DFT results

Crystal  Symmetry  System  Functional  Remark  Ionization energy [eV]
TaFeBa₂O₆  Fm3̄m, #225  (111) face, half a plane of Fe termination above BaO₃, from the bulk band edges  DFT-HSE06  -  4.93
MoYN₃  C2/c, #15  (110) face, half a plane of N termination above Y, from the bulk band edges  DFT-r2SCAN  -  5.85
WP₃O₉  Cc, #9  (101̄) face, O termination above O, O and W, from the bulk band edges  DFT-HSE06  -  7.50
Cu₂CaF₉  P321, #150  (011̄1) face, half a plane of F termination above F and 3 F, from the bulk band edges  DFT-r2SCAN  The work function lies outside the usual range, so it may be wrong; The electron affinity lies outside the usual range, so it may be wrong  9.33
Cd₄HgS₅  R3m, #160  (011̄20) face, Cd4HgS5 termination above Cd4HgS5, from the bulk band edges  DFT-HSE06  -  6.40
MnPS₃  C2/m, #12  (112̄) face, S (out of PS) termination above S, Mn, P (out of PS) and S, from the bulk band edges  r2SCAN+rVV10  -  5.87
Co3InSnS2  R-3m  (0001) surface, ending in In over S, from the bulk band edges  DFT-HSE06  -  5.13
Te2SeO7  Pmn21  (100) surface, ending in O (out of TeO) over Te (out of TeO), O, SeO3, O, TeO, TeO and O, from the bulk band edges  DFT-HSE06  -  7.64